Simulation summary

Calculations on interstitial H in amorphous In-Ga-O with an In/Ga atomic ratio of 3/1 (180-atom model no. 1) with r2SCAN + transition-state theory (remark: a learned potential made the glass; the activation energy is too high, to judge by measurements) yield a common logarithm of the pre-exponential diffusion constant D₀ in cm² s⁻¹, charge state +1, 100 to 400 °C of -0.8. Calculations on interstitial H in amorphous In-Ga-O with an In/Ga atomic ratio of 1/2 (180-atom model no. 5) with DD-PBE0 + transition-state theory with r2SCAN prefactors (remark: a learned potential made the glass; the activation energy is too high, to judge by measurements) yield a common logarithm of the pre-exponential diffusion constant D₀ in cm² s⁻¹, charge state +1, 100 to 400 °C of -0.3. With HSE06 + transition-state theory with r2SCAN prefactors, we obtain for a-In-Ga-Zn-O (In:Ga:Zn = 1:3:6) containing an H_i defect (154-atom model no. 8) (remark: a learned potential made the glass; the activation energy is too high, to judge by measurements) a common logarithm of the pre-exponential diffusion constant D₀ in cm² s⁻¹, charge state +1, 100 to 400 °C of -0.9. Calculations on interstitial H in amorphous In-Zn-O with an In/Zn atomic ratio of 5/1 (174-atom model no. 4) with HSE06 + transition-state theory with r2SCAN prefactors (remark: a learned potential made the glass; the activation energy is too high, to judge by measurements) yield a common logarithm of the pre-exponential diffusion constant D₀ in cm² s⁻¹, charge state +1, 100 to 400 °C of -2.2. Calculations on V_O in a-In-Ga-Zn-O (In:Ga:Zn = 2:3:1) (174-atom model no. 6) with HISS + transition-state theory with r2SCAN prefactors (remark: a learned potential made the glass; not checked against measurements; a lower path may be missing) yield a common logarithm of the pre-exponential diffusion constant D₀ in cm² s⁻¹, charge state +2, 100 to 400 °C of -0.8. With HSE06 + transition-state theory with r2SCAN prefactors, we obtain for interstitial H in amorphous In-Ga oxide (In:Ga = 1:1) (180-atom sample no. 3) (remark: a learned potential made the glass; the activation energy is too high, to judge by measurements) a common logarithm of the pre-exponential diffusion constant D₀ in cm² s⁻¹, charge state +1, 100 to 400 °C of -0.7. With r2SCAN + transition-state theory, we obtain for interstitial H in amorphous In-Ga-O with an In/Ga atomic ratio of 2/1 (180-atom model no. 6) (remark: a learned potential made the glass; the activation energy is too high, to judge by measurements) a common logarithm of the pre-exponential diffusion constant D₀ in cm² s⁻¹, charge state +1, 100 to 400 °C of -0.8. With HSE06 (relaxed in HSE06) + transition-state theory with r2SCAN prefactors, we obtain for V_O in a-In-Ga-Zn-O (In:Ga:Zn = 2:1:3) (162-atom model no. 7) (remark: a learned potential made the glass; not checked against measurements) a common logarithm of the pre-exponential diffusion constant D₀ in cm² s⁻¹, charge state +2, 100 to 400 °C of -1.0.